{"formula": "Si-doped wurtzite Zn0.67Mg0.33O with Si on 2.08% of cation sites and charge-compensating vacancies on 2.08% of cation sites", "case": "relaxed lattice parameters and positions (zero stress), one Zn30Mg16SiO48 SQS, no configurational averaging", "xc": "r²SCAN+rVV10", "remark": "not checked against measurements", "longitudinal sound speed along c at open circuit [km/s]": 6.70}
{"formula": "Li-Ta co-doped wurtzite GaN with 16.7% Li and 16.7% Ta on the cation sites", "case": "relaxed lattice parameters and positions (zero stress), one Ga32Li8Ta8N48 SQS, no configurational averaging", "xc": "HSE06", "remark": "not checked against measurements", "longitudinal sound speed along c at open circuit [km/s]": 5.31}